Computed values

Crystal  Symmetry  System  Functional  Remark  Result
Ti4Co  I4/m, tetragonal  Co-site Ir (Ir_Co), 1 in every 5 substituted  HSEsol  -  density of states N(E) averaged over approximately EF ± 0.4 eV 0.809 states/eV per atom
TaVAl6  P4/mmm, tetragonal  Ta-site Zr (Zr_Ta), 1 in every 4 substituted  DFT (r2SCAN)  -  density of states N(E) averaged over approximately EF ± 0.4 eV 0.238 states/eV per atom
Cs2NbClI5  I4mm  K substituting for Cs, 25% K  DFT (r2SCAN)  -  density of states N(E) averaged over approximately EF ± 0.4 eV 0.772 states/eV per atom
Hf4TaSSe9  P1, triclinic  neutral Se monovacancy (V_Se) (site 8 of 9), 30-atom host supercell  HISS  -  density of states N(E) averaged over approximately EF ± 0.4 eV 0.045 states/eV per atom
MoAl5  P6322, hexagonal  -  r²SCAN+D3(BJ)  -  density of states N(E) averaged over approximately EF ± 0.4 eV 0.186 states/eV per atom
TiMo7N8  P-6m2  C substituting for N (site 4 of 4), 3.12% C  hybrid DFT (HSE06)  -  density of states N(E) averaged over approximately EF ± 0.4 eV 0.341 states/eV per atom
Y6Sb5Se  C2/m, monoclinic  Sb-site Si (Si_Sb) (site 2 of 3), 1 in every 15 substituted  DFT-LDA  -  density of states N(E) averaged over approximately EF ± 0.4 eV 0.196 states/eV per atom
Ti7VC4  R3m  neutral Ti vacancy (site 1 of 3), 24-atom cell  DFT-LDA  -  density of states N(E) averaged over approximately EF ± 0.4 eV 0.701 states/eV per atom
CaCoSi  P4/nmm  Mn substituting for Co, 1 in 8  DFT (PBEsol)  -  density of states N(E) averaged over approximately EF ± 0.4 eV 0.673 states/eV per atom
CoNi3Cu3  Imm2, orthorhombic  -  OFR2  -  density of states N(E) averaged over approximately EF ± 0.4 eV 1.094 states/eV per atom; spin polarization ratio near the Fermi energy -45.44 %; highest spin magnetic moment among all atomic sites 1.732 μB
Bi2Fe4O9  Pbam  N substituting for O (site 3 of 4), 1 in 18  DFT (PBEsol)  not the ground state; doubtful: the moment doesn't fit the electron count, so bands are partly filled on this k-mesh  density of states N(E) averaged over approximately EF ± 0.4 eV 0.536 states/eV per atom; spin polarization ratio near the Fermi energy -29.08 %; total spin moment per cell 14.75 μB; highest spin magnetic moment among all atomic sites 3.336 μB
SrHg3  P63/mmc, hexagonal  Sr-site Na (Na_Sr), 1 in every 6 substituted  r²SCAN+rVV10  -  density of states N(E) averaged over approximately EF ± 0.4 eV 0.475 states/eV per atom
Nb3CAs  Cmcm  -  DFT (r2SCAN)  -  density of states N(E) averaged over approximately EF ± 0.4 eV 0.529 states/eV per atom
MgSc2Zr  P4/mmm, tetragonal  Zr-site W (W_Zr), 1 in every 8 substituted  optB88-vdW  -  density of states N(E) averaged over approximately EF ± 0.4 eV 1.126 states/eV per atom
Mg2RhGa  P63/mmc, hexagonal  Ga-site Si (Si_Ga), 1 in every 8 substituted  r²SCAN+SOC  -  density of states N(E) averaged over approximately EF ± 0.4 eV 0.479 states/eV per atom
Hf2Ta2SSe7  P3m1, trigonal  neutral Hf monovacancy (V_Hf) (site 1 of 2), 36-atom host supercell  HISS  -  density of states N(E) averaged over approximately EF ± 0.4 eV 0.337 states/eV per atom
ScV2B6  P6/mmm, hexagonal  neutral Sc on the vanadium site (Sc_V), 27-atom host supercell  hybrid DFT (HSE06)  -  density of states N(E) averaged over approximately EF ± 0.4 eV 0.190 states/eV per atom
LaAu2Zn2  I4/mmm, tetragonal  Zn-site Mg (Mg_Zn), 1 in every 10 substituted  hybrid DFT (HSE06)  -  density of states N(E) averaged over approximately EF ± 0.4 eV 0.459 states/eV per atom
U2Pt2In  P4/mbm, tetragonal  In-site Cd (Cd_In), x_Cd = 25%  HSE03  not the ground state  density of states N(E) averaged over approximately EF ± 0.4 eV 0.608 states/eV per atom; spin polarization ratio near the Fermi energy 10.06 %; total spin moment per cell 18.62 μB; highest spin magnetic moment among all atomic sites 2.000 μB
Ti2ZrCoRh2  I4mm  -  HSE12  -  density of states N(E) averaged over approximately EF ± 0.4 eV 0.349 states/eV per atom; spin polarization ratio near the Fermi energy 23.99 %
La5Ru2Zn  Fmmm, orthorhombic  La-site Hf (Hf_La) (3-fold site), 1 in every 20 substituted  DFT (r2SCAN)  -  density of states N(E) averaged over approximately EF ± 0.4 eV 0.914 states/eV per atom
Au3Sn2Sb2  C2/m  -  DFT-LDA  -  density of states N(E) averaged over approximately EF ± 0.4 eV 0.428 states/eV per atom
HfTa3C4  Cmmm  -  hybrid DFT (HSE06)  -  density of states N(E) averaged over approximately EF ± 0.4 eV 0.246 states/eV per atom
TiPdGe  P-62m  Hf substituting for Ti, 11.1% Hf  DFT (PBEsol)  -  density of states N(E) averaged over approximately EF ± 0.4 eV 0.614 states/eV per atom